Calculated properties

Calculations on a surface O atom (bonded to H, and to O of the adsorbate; accepting an H bond from O, donating an H bond to O; 0.5 Å above the adsorbate-free surface's top heavy atom) beside reacted atomic O (turned into HO2 (with OH from the slab, on Si)) on α-quartz SiO2(10-10) with 7.6 vicinal silanols per nm² (coverage 0.76 per nm²) with r²SCAN on r²SCAN+rVV10 geometries (remark: other products may be lower; less sure, as electrons probably drifted into a level that the hole pulls down) yield a Bader charge of O (with the core hole, counting its charge) of -0.42 e.

Calculations on the aqueous cleavage of the Ta-O bond of TaO(OH)2-OTaO(OH)2 (a cluster model of Ta2O5) by acid hydrolysis with H3O⁺ (2 further explicit waters, etchant at 1 mol/L, hydrolysis) with ωB97M-V/C-PCM//B3LYP-D4 (remark: this method missed its lab check; the change with temperature is unreliable; rough, as its top isn't a saddle; the metal has fewer neighbors than in many solids, so may react far more easily than its film; the metal may hold too few waters; ωB97M-V's barriers on metals are below measured ones; forms with a further bridge, which can be much lower, were left out) yield a log10 of the Eyring rate per bond in s⁻¹ (80 °C, 1 mol/L of etchant) of 0.3 and a log10 of the Eyring rate per bond in s⁻¹ (160 °C, 1 mol/L of etchant) of 2.8.

Calculations on O vacancy with 2 added H atoms near the amorphous HfO₂/amorphous SiO₂ interface (0.8 Å into the a-SiO₂ from interface 1) with TASK (remark: one site in one model; the same calculation in HSE06 missed its lab check) yield a transition level above valence band of amorphous HfO2 (+2/0) of 2.32 eV.

Calculations on interstitial lithium neighboring copper at the gallium position in cubic gallium(III) arsenide (charge -1, atom: Li with 1 Cu at 2.38 Å, 3 Ga at 2.64 Å and 6 As at 2.69 to 2.91 Å, part of the defect) with PBEsol ΔSCF on r²SCAN geometries (remark: such values missed their lab check, which had only other elements; one k-point can split like atoms by about 0.3 eV; less sure, as charge may have moved towards the hole) yield a core-level Li 1s binding-energy shift (relative to Li on Ga's site at charge -2) of 2.15 eV.

Calculations on an O atom (bonded to 3 In and 1 Ga; 3.62 Å from the defect) at interstitial H (charge -1; as H on metal; nearest metals In at 1.7 Å, In at 2.1 Å, In at 2.9 Å, Ga at 3.0 Å and In at 3.6 Å) in amorphous In-Ga oxide (In:Ga = 3:1) with DFT-r2SCAN (remark: not checked against measurements; a learned potential made the glass; usually not the lowest form at this charge; includes a lasting rearrangement of the glass; without the cell's charged background, about 0.2 eV higher per unit of positive charge; with the core hole its sign may differ) yield an initial-state O 1s binding-energy shift (relative to its element's mean in the defect-free film) of 0.22 eV and an initial-state O 1s binding-energy shift (relative to the same atom without the defect) of 0.19 eV.

With rev-vdW-DF2 on r²SCAN+rVV10 geometries, we obtain for the reaction Si-H + H2S → Si-SH + H2 of one molecule with one Si-H bond in hydrogenated amorphous silicon carbide (SiC:H) with 42% H (modelled as Si40C44H60) (mean over 3 typical bonds) (remark: the same calculation in r2SCAN+rVV10 missed its lab check on reaction energies; the glass is a bond-switching model) a reaction energy (from the free gas and the empty glass, with the by-product removed to the gas, negative if favourable) of 0.32 eV.

Calculations on the etch step (*Ge)(*Si)GeCl2 + Cl(g) → (*Ge)GeCl3 + *Si• (Cl• breaking the Ge-Si back bond, from the Ge side; once the site has reacted with 1 Cl2) on Cl-terminated Si₀.₅Ge₀.₅(100)-(2×1) surface with one Cl per dimer atom (at a site where one Ge atom starts bonded to Cl at 2.18, Cl at 2.27, Si at 2.44, Ge at 2.53 Å, 1.22 nm² cell) with HSE06-D3(BJ)//r²SCAN+rVV10 (remark: this method missed its lab check on barriers; includes the strain of a crowded layer; one random arrangement of the alloy; semilocal DFT tends to lower or remove radicals' barriers; the path was followed in a higher electronic state; the saddle may be that of another motion; without the halogen atom's spin-orbit coupling) yield a transition-state energy (relative to the separated reactants) of -0.01 eV.

Calculations on cobalt at the carbon position in zirconium monocarbide (ZrC) (Fm3̄m) (chemical potentials bounded by the elemental phases or spontaneous vacancy formation, competing compounds not considered) with optB86b-vdW on r²SCAN geometries (remark: not checked against measurements) yield a solution energy (Zr-rich, Co from bulk Co) of 3.26 eV and a solution energy (C-rich, Co from bulk Co) of 4.45 eV.

Calculations on cadmium sulphide (CdS) (P6₃mc) (B4 structure, tensile axis ∥ [0001], uniaxial stress state) with DFT-r2SCAN yield a shortest Cd-S distance (among the unstrained crystal's neighbours, at the highest stress) of 2.57 Å and a longest Cd-S distance (among the unstrained crystal's neighbours, at the highest stress) of 2.84 Å.

With B2GP-PLYP-D3(BJ)//ωB97X-D3(BJ), we obtain for the gas-phase dissociative ionization e⁻ + MgPh2 → MgPh⁺ + Ph + 2 e⁻ (remark: not checked against measurements) a thermochemical threshold energy at 0 K of 9.66 eV.

With PBEsol on r²SCAN geometries, we obtain for Sn solute in tantalum monocarbide (TaC) (Fm3̄m) (chemical potentials bounded by the elemental phases or spontaneous vacancy formation, competing compounds not considered) (remark: the same calculation in r2SCAN missed its lab check) an equilibrium activation energy of diffusion by Ta vacancies, from its most stable site (Ta-rich) of 8.54 eV, an equilibrium activation energy of diffusion by C vacancies, from its most stable site (Ta-rich) of 6.25 eV, an equilibrium activation energy of diffusion by Ta vacancies, from its most stable site (C-rich) of 8.11 eV and an equilibrium activation energy of diffusion by C vacancies, from its most stable site (C-rich) of 7.54 eV.

With HSE06 ΔSCF, we obtain for a Ge atom (bonded to 2 Si at 2.35 Å, 1 P at 2.35 Å and 1 Ge at 2.45 Å; bonded to the added P; 1.8 Å into the Si0.75Ge0.25 from the Si0.75Ge0.25/SiO2 interface at the channel's lower face) at a Si dangling bond (backed by two Ge and one Si) with P in place of the Si (charge 0; 0.5 Å into the Si0.75Ge0.25 from the Si0.75Ge0.25/SiO2 interface at the channel's lower face) in a stack of HfO2/SiO2 on Si0.75Ge0.25(001) strained to Si (remark: atoms' shifts narrowly missed their lab check; one small model of the interface; the alloy is an ordered stand-in) a core-level Ge 2p binding-energy shift (relative to the mean line inside the Si0.75Ge0.25 without the defect) of 0.11 eV.